DFT results

compound, space group, system, lab value, functional, result
Na6PdF8, Fm-3m, -, -, HSE, formation energy -2.54 eV per atom
BiSc3S6 (bismuth scandium sulfide), "P21/m, no. 11", -, -, "strained cells' levels (r2SCAN, without spin-orbit coupling)", electron DP constant 1.3 eV
Cr2UO6 (chromium uranium oxide), "P-31m, no. 162", "temperature: 300, grain: 20, mass of: U, mass: 58.7", -, "Boltzmann equation in r2SCAN+U, with U's mass set to 58.7", "mean phonon Γ/ω at room temperature (r2SCAN+U BTE, atomic mass of one species altered) 0.56 %; fraction of κL due to wave-like tunneling at room temperature from the r2SCAN+U Boltzmann transport equation with one element's atomic mass altered 1.10 %; ratio of four-phonon to total scattering for heat-transporting modes at room temperature in an r2SCAN+U BTE calculation with the mass of one atomic species altered 2.9 %; mean free path Λ50 at which the normalised cumulative κ_lat reaches 0.5 (r²SCAN+U BTE, one element's mass modified, T = 300 K) 54.5 nm"
Sc3BO6, "Pnma, no. 62", -, -, HSE, calculated minimum direct band gap 6.32 eV
KCa2LaF8 (potassium calcium lanthanum fluoride), "P4/mmm, no. 123", "temperature: 300, mass of: La, mass: 40.1", -, "Boltzmann equation in r2SCAN, with La's mass set to 40.1", "orientation-averaged phonon thermal conductivity at room temperature from the Boltzmann transport equation using r²SCAN and a modified mass for one element 3.78 W/m·K; lattice thermal conductivity along the most conductive direction at room temperature (BTE, r2SCAN, atomic mass of one element changed) 4.07 W/m·K; lattice thermal conductivity along the least conductive direction at room temperature (BTE, r2SCAN, one element's atomic mass modified) 3.64 W/m·K; ratio of maximum to minimum directional lattice thermal conductivity at room temperature from the Boltzmann transport equation with r2SCAN and an altered atomic mass for one element 1.12; orientationally averaged lattice thermal conductivity κl at room temperature with monoisotopic elements and mass substitution on one species (Peierls–Boltzmann equation, r2SCAN) 3.79 W/m·K; mean relative phonon linewidth at room temperature (BTE, r2SCAN, one element's mass changed) 4.41 %"
monazite-type SrSeO4, -, -, "formation enthalpy -1152.7 kJ/mol (single crystal, 298.15 K, derived via ionic enthalpies, possible systematic error, solution calorimetry and solubility)", HSE06+D3, formation energy -1.83 eV per atom
Cs2AsTe3, "P21/c, no. 14", -, -, HSE, calculated E_gap 1.42 eV
cementite-type Pd3P, -, -, -, GGA-PBEsol, "phonon-limited resistivity along the most conductive direction at room temperature 32.51 μΩ·cm; resistivity anisotropy ρ_max/ρ_min 1.17; resistivity due to phonon scattering at 77 K, calculated with Ziman's formula 6.97 μΩ·cm; temperature coefficient of resistivity (TCR) due to electron-phonon scattering at room temperature 0.354 % per K; Drude relaxation time at room temperature 9.6 fs; PBEsol plasma energy 3.78 eV"